{"compound": "cubic InP", "space_group": "F-43m, #216", "system": "phosphorus-on-indium antisite defect, charge +1, spin 1/2, about C3v symmetry, nucleus: P with 3 In at 2.56 to 2.57 Å and 1 P at 2.61 Å, with the most spin", "method": "DD-PBE0 on HSE06 geometries", "remark": "its structure isn't quite that of the measured centre", "Voronoi spin population of the atom [electrons]": 0.331}
{"compound": "Si-I", "system": "complex formed by a chromium interstitial defect and tin on a lattice site, charge +1, spin 5/2, about C2v symmetry, nucleus: Cr with 9 Si at 2.48 to 2.78 Å and 1 Sn at 2.84 Å, part of the defect and with the most spin", "method": "r2SCAN on HSE06 geometries", "Voronoi spin population of the atom [electrons]": 3.767}
{"compound": "hafnium oxide HfO2", "space_group": "Pca2_1, #29", "system": "complex formed by fluorine substituting for oxygen and carbon substituting for oxygen, charge +2, spin 1/2, on the O site with 3 Hf at a mean 2.10 Å and the O site with 3 Hf at a mean 2.10 Å, about C1 symmetry, nucleus: Hf with 6 O at 2.04 to 2.26 Å and 1 C at 2.47 Å, 2.47 Å from the atom with the most spin", "method": "r2SCAN on HSE06 geometries", "remark": "the electron may be partly the host's own", "Voronoi spin population of the atom [electrons]": 0.067}
{"compound": "zinc-blende GaP", "space_group": "F-43m", "system": "Zn on Ga's site next to interstitial H, charge -1, spin 1/2, about Cs symmetry, nucleus: Ga with 4 P at 2.37 to 2.58 Å, with the most spin", "method": "hybrid DFT (HSE06)", "remark": "this charge is never the stable one", "Voronoi spin population of the atom [electrons]": 0.267, "local s-channel spin population (PAW-sphere projection) [electrons]": 0.109, "atomic p spin population ρp (PAW sphere) [electrons]": 0.146}
{"compound": "hexagonal La2O3", "system": "complex formed by hafnium substituting for lanthanum and fluorine substituting for oxygen, charge -1, spin 1/2, on the O site with 6 La at a mean 2.73 Å, about C1 symmetry, nucleus: La with 7 O at 2.32 to 2.79 Å, 6.68 Å from the atom with the most spin", "method": "PBEsol on HSE06 geometries", "remark": "the cell is far too small for this state", "Voronoi spin population of the atom [electrons]": 0.006}
{"compound": "hafnium zirconium oxide HfZrO4", "space_group": "Pc, #7", "system": "complex formed by an oxygen vacancy and lanthanum substituting for hafnium, polar orthorhombic phase, Hf and Zr in alternate (001) planes, charge 0, spin 1/2, on the O site with 2 Hf and 1 Zr at a mean 2.11 Å, about C1 symmetry, nucleus: Hf with 6 O at 2.03 to 2.22 Å, 3.6 Å from the atom with the most spin", "method": "hybrid DFT (HSE06)", "Voronoi spin population of the atom [electrons]": 0.144, "local s-channel spin population (PAW-sphere projection) [electrons]": 0.002, "atomic p spin population ρp (PAW sphere) [electrons]": 0.005, "d-projected spin magnetization within the atom's PAW sphere [electrons]": 0.055}
{"compound": "low quartz (O2Si)", "system": "complex formed by a sodium interstitial defect and hafnium substituting for silicon, charge 0, spin 1/2, about C1 symmetry, nucleus: Si with 4 O at 1.58 to 1.64 Å, 3.52 Å from the atom with the most spin", "method": "hybrid DFT (HSE06)", "remark": "this charge is never the stable one", "Voronoi spin population of the atom [electrons]": 0.005, "local s-channel spin population (PAW-sphere projection) [electrons]": 0.001, "atomic p spin population ρp (PAW sphere) [electrons]": 0.001, "d-projected spin magnetization within the atom's PAW sphere [electrons]": 0.001}
{"compound": "alpha-Al2O3", "space_group": "R-3c, #167", "system": "complex formed by zirconium substituting for aluminum and lanthanum substituting for aluminum, charge 0, spin 1/2, about C3 symmetry, nucleus: La with 9 O at 2.15 to 2.95 Å, part of the defect, 3.04 Å from the atom with the most spin", "method": "hybrid DFT (HSE06)", "Voronoi spin population of the atom [electrons]": 0.089, "local s-channel spin population (PAW-sphere projection) [electrons]": 0.001, "atomic p spin population ρp (PAW sphere) [electrons]": 0.002, "d-projected spin magnetization within the atom's PAW sphere [electrons]": 0.044, "f-projected spin magnetization within the atom's PAW sphere [electrons]": 0.029}
{"compound": "4H-SiC", "space_group": "P63mc", "system": "P on C's site next to Ti on Si's site, 4H polytype, charge 0, spin 1/2, on the quasi-cubic site of C and the quasi-cubic site of Si, about Cs symmetry, nucleus: Ti with 4 C at 1.97 to 2.40 Å, 1 P at 2.36 Å and 1 Si at 2.63 Å, part of the defect and with the most spin", "method": "DD-PBE0 on HSE06 geometries", "remark": "not fully relaxed", "Voronoi spin population of the atom [electrons]": 0.665}
{"compound": "β-N4Si3", "space_group": "P6_3/m, #176", "system": "complex formed by titanium substituting for silicon and magnesium substituting for silicon, charge -1, spin 1/2, about C1 symmetry, nucleus: Si with 4 N at 1.72 to 1.74 Å, 1.74 Å from the atom with the most spin, the lower in isotropic coupling's size of 2 such", "method": "PBEsol on HSE06 geometries", "Voronoi spin population of the atom [electrons]": 0.007}
{"compound": "diamond-cubic Ge", "space_group": "Fd-3m, #227", "system": "complex formed by a monovacancy and indium on a lattice site, at the measured lattice, charge 0, spin 1/2, about C2h symmetry, nucleus: Ge with 4 Ge at 2.44 to 2.45 Å, 4.13 Å from the atom with the most spin, mean of 4 alike", "method": "r2SCAN on HSE06 geometries", "remark": "probably depends on the cell's size; sensitive to the k-mesh", "Voronoi spin population of the atom [electrons]": 0.016}
{"compound": "bixbyite In2O3", "space_group": "Ia-3, #206", "system": "osmium substituting for indium, charge +3, spin 1, on the In site with 6 O at a mean 2.19 Å, about C2 symmetry, nucleus: In with 6 O at 2.08 to 2.43 Å, 3.43 Å from the atom with the most spin, mean of 2 alike", "method": "PBEsol on HSE06 geometries", "Voronoi spin population of the atom [electrons]": 0.006}
{"compound": "monoclinic Ga2O3", "system": "complex formed by tin substituting for gallium and lithium substituting for gallium, charge +1, spin 1, on the Ga site with 4 O at a mean 1.84 Å and the Ga site with 6 O at a mean 2.00 Å, about Cs symmetry, nucleus: Ga with 4 O at 1.81 to 1.89 Å, 1.89 Å from the atom with the most spin, mean of 2 alike", "method": "hybrid DFT (HSE06)", "Voronoi spin population of the atom [electrons]": -0.006, "local s-channel spin population (PAW-sphere projection) [electrons]": -0.005, "atomic p spin population ρp (PAW sphere) [electrons]": -0.010, "d-projected spin magnetization within the atom's PAW sphere [electrons]": 0.005}
{"compound": "bixbyite O3Y2", "system": "complex formed by nitrogen substituting for oxygen and fluorine substituting for oxygen, charge -1, spin 1/2, about C1 symmetry, nucleus: Y with 5 O at 2.23 to 2.36 Å and 1 F at 2.32 Å, with the most spin", "method": "DD-PBE0 on HSE06 geometries", "remark": "this charge is never the stable one", "Voronoi spin population of the atom [electrons]": 0.145}
{"compound": "wurtzite GaN", "space_group": "P6_3mc, #186", "system": "complex formed by phosphorus substituting for nitrogen and manganese substituting for gallium, charge 0, spin 2, about C3v symmetry, nucleus: Ga with 4 N at 1.93 to 1.98 Å, 2.86 Å from the atom with the most spin, mean of 3 alike", "method": "PBEsol on HSE06 geometries", "Voronoi spin population of the atom [electrons]": 0.007}
{"compound": "monoclinic O2Zr", "system": "complex formed by scandium substituting for zirconium and scandium substituting for zirconium, charge -1, spin 1/2, about C1 symmetry, nucleus: Sc with 7 O at 2.06 to 2.27 Å, part of the defect, 2.15 Å from the atom with the most spin", "method": "r2SCAN on HSE06 geometries", "remark": "this charge is never the stable one", "Voronoi spin population of the atom [electrons]": -0.013}
{"compound": "HfSiO4", "space_group": "I41/amd", "system": "Mn on Hf's site, charge -2, spin 5/2, about D2d symmetry, nucleus: Si with 4 O at 1.60 to 1.64 Å, 3.0 Å from the atom with the most spin, mean of 2 alike", "method": "r2SCAN on HSE06 geometries", "Voronoi spin population of the atom [electrons]": 0.001}
{"compound": "rutile O2Ti", "system": "chromium substituting for titanium, charge 0, spin 1, about C2 symmetry, nucleus: Cr with 6 O at 1.76 to 2.08 Å, part of the defect and with the most spin", "method": "r2SCAN on HSE06 geometries", "Voronoi spin population of the atom [electrons]": 1.974}
{"compound": "zinc-blende SiGe", "space_group": "F-43m", "system": "interstitial Co, an ordered alloy, charge +1, spin 1, about Td symmetry, nucleus: Si with 4 Ge at 2.40 Å, 4.61 Å from the atom with the most spin, mean of 12 alike", "method": "hybrid DFT (HSE06)", "Voronoi spin population of the atom [electrons]": 0.006, "local s-channel spin population (PAW-sphere projection) [electrons]": 0.001, "atomic p spin population ρp (PAW sphere) [electrons]": 0.003}
{"compound": "N2OSi2", "space_group": "Cmc2_1, #36", "system": "manganese substituting for silicon, charge 0, spin 3/2, about C1 symmetry, nucleus: Mn with 1 O at 1.77 Å and 3 N at 1.81 to 1.84 Å, part of the defect and with the most spin", "method": "DD-PBE0 on HSE06 geometries", "Voronoi spin population of the atom [electrons]": 2.912}
{"compound": "zinc-blende AsGa", "space_group": "F-43m, #216", "system": "tungsten interstitial defect, charge +2, spin 1, about C3v symmetry, nucleus: Ga with 4 As at 2.44 to 2.48 Å, 4.72 Å from the atom with the most spin, mean of 6 alike", "method": "r2SCAN on HSE06 geometries", "Voronoi spin population of the atom [electrons]": 0.005}
{"compound": "O4SiZr", "space_group": "I4_1/amd, #141", "system": "nitrogen substituting for oxygen, charge +3, spin 1, about C1 symmetry, nucleus: Si with 4 O at 1.58 to 1.77 Å, 2.41 Å from the atom with the most spin", "method": "DD-PBE0 on HSE06 geometries", "remark": "this charge is never the stable one; a lower, rearranged state exists", "Voronoi spin population of the atom [electrons]": 0.019}
{"compound": "rutile O2Sn", "space_group": "P4_2/mnm, #136", "system": "gold substituting for tin, charge -1, spin 1, about D2h symmetry, nucleus: Au with 6 O at 2.13 to 2.16 Å, part of the defect and with the most spin", "method": "PBEsol on HSE06 geometries", "remark": "the ground state is unsure", "Voronoi spin population of the atom [electrons]": 0.889}
{"compound": "α-quartz GeO2", "system": "complex formed by a germanium vacancy and hafnium substituting for germanium, charge -1, spin 1/2, about C1 symmetry, nucleus: Hf with 6 O at 1.97 to 2.57 Å, part of the defect, 2.57 Å from the atom with the most spin", "method": "DD-PBE0 on HSE06 geometries", "Voronoi spin population of the atom [electrons]": -0.004}
{"compound": "wurtzite AlN", "space_group": "P63mc", "system": "Fe on Al's site, charge 0, spin 5/2, about C3v symmetry, nucleus: Fe with 4 N at 1.95 to 1.97 Å, part of the defect and with the most spin", "method": "hybrid DFT (HSE06)", "Voronoi spin population of the atom [electrons]": 4.123, "local s-channel spin population (PAW-sphere projection) [electrons]": 0.017, "atomic p spin population ρp (PAW sphere) [electrons]": 0.092, "d-projected spin magnetization within the atom's PAW sphere [electrons]": 3.924}